DFT results

Formula; Space group; System; Theory; Remark; Result
Co1 Ni5 Pd2; #12; -; SevenNet-0 (machine-learned potential); -; volume 12.3 Å³ per atom
RhPd3As8; R-3; -; HSE06; -; density of states within about 0.4 eV of the Fermi level 0.249 states/eV per atom
Pd1 Pt2; #139; (110) slab, 7.8-Å-thick slab; EAM (force field); -; surface energy 2.09 J/m²
Ca1 O4 Pu1; #166; (11-20) slab, 5.8-Å-thick slab; HSE06; -; largest spin moment on one atom 2.763 μB
Al2 Ru3 Ta1 Ti4; #99; (110) slab, 8.5-Å-thick slab; PBEsol; -; density of states within about 0.2 eV of the Fermi level 0.671 states/eV per atom
InAlN2; R3m; neutral N vacancy (next to 4 In), 32-atom cell; PBEsol; doubtful; "net spin moment of the cell 0.104 μB; largest spin moment on one atom 0.005 μB"
Al3 Mn2 Si2; #8; neutral silicon interstitial, 35-atom cell, chemical potentials of the pure elements; r2SCAN; doubtful: a label or description may not fit the structure that was computed; defect formation energy 0.21 eV
Au1 O1 Rb1; #139; -; B3LYP; -; volume 25.9 Å³ per atom